Q: What does PET-MAD-S 1.6+D3(BJ) (machine-learned potential) give for Bi2Sb2S3Te3 (R-3m)?
A: The formation energy from the elements is -0.32 eV per atom.

Task: estimate the vdW-DF result for RhCu (P4mm).
Answer: calculated energy gap 0.00 eV

Q: What does HSE06+BSE give for CsK3AuCl3 (Pm-3m)?
A: The ground-state direct-exciton binding energy is 1.979 eV and the refractive index at λ = 589 nm from the Bethe–Salpeter equation is 1.971.

Q: What does HSE06 give for NbTiMo2 (F-43m)?
A: The mean atomic volume is 16.0 Å³/atom.

Q: What does PET-OMAD-S (machine-learned potential) give for Pb3Sn3S2Se4 (P-3m1) ([1-100] axis strained uniaxially by +0.75%) (remark: without LO-TO splitting)?
A: The highest optical phonon frequency at Γ is 208 cm^-1.

Task: estimate the PBEsol result for CuAu3Sb8 (C2/m).
Answer: incompressibility 82 GPa

Task: estimate the TM result for Ag2PbSiTe4 (I-42m) (remark: doubtful: it includes the strain energy of another functional's geometry).
Answer: formation energy from the elements 0.00 eV per atom

Q: What does r2SCAN give for zircon (ZrSiO4)?
A: The lattice constant a is 6.623 angstrom, the c is 5.996 angstrom, the crystal density is 4.629 g/cm³, the average nearest-neighbor distance is 1.710 angstrom and the mean interatomic distance between zirconium and its 8 nearest neighbouring atoms is 2.206 angstrom.
Experiment gives it a = 6.59, c = 5.99 Å (zircon) and a density of 4.7 g/cm³ (α).